Computed values

compound, system, method, remark, result
SiO2 on the polar faces of Al0.25Ga0.75N, "Ga dangling bond (backed by three N) (charge 0; spin moment 1 μB; 0.5 Å into the Al0.25Ga0.75N from the interface at the metal face (0001) of Al0.25Ga0.75N; nearest its centre are Ga at 0.0 Å, N at 2.0 Å and N at 2.0 Å) in a stack", PBEsol on HSE06 geometries, atoms' shifts narrowly missed their lab check; one small model of the interface, "initial-state shift in the 2p binding energy of one gallium atom caused by the defect centered 0.0 Å away 0.27 eV; defect-induced initial-state N 1s binding-energy shift averaged over 2 atoms 2.0 Å from the defect center (lower-valued of 2 site types at that distance) 0.03 eV; initial-state N 1s core-electron binding energy shift (ΔCEBE) induced by the defect on one atom lying 2.0 Å from its centre, the higher in value of 2 classes at that radius 0.11 eV; initial-state shift in the 1s binding energy of one oxygen atom caused by the defect centered 3.1 Å away 0.13 eV; initial-state shift in the 2p binding energy of one aluminum atom caused by the defect centered 3.2 Å away -0.02 eV; defect-induced initial-state Ga 2p binding-energy shift averaged over 3 atoms 3.2 Å from the defect center 0.02 eV"
SiO2/GaN system (polar GaN orientations), "O vacancy (charge 0; 1.7 Å into the amorphous SiO2 from the interface at the N face (000-1) of GaN; nearest its centre are Ga at 1.3 Å, Si at 1.4 Å and O at 2.4 Å) in a stack", PBEsol on HSE06 geometries, atoms' shifts narrowly missed their lab check; one small model of the interface, "initial-state shift in the 2p binding energy of one gallium atom caused by the defect centered 1.3 Å away 0.41 eV; initial-state shift in the 2p binding energy of one silicon atom caused by the defect centered 1.4 Å away 0.38 eV; initial-state shift in the 1s binding energy of one oxygen atom caused by the defect centered 2.4 Å away 0.16 eV; initial-state O 1s binding-energy shift caused by the defect (one atom 2.6 Å from the defect's centre, the 4th highest in value of 4 sorts there) -0.11 eV; defect-induced ΔEB(O 1s) (initial state, one atom 2.6 Å from the defect center, 3rd highest of 4 distinct values there) -0.05 eV; initial-state contribution to the defect-induced O 1s binding-energy shift ΔEB of an individual atom 2.6 Å from the defect center (algebraically 2nd highest of 4 distinct shifts at that distance) 0.13 eV"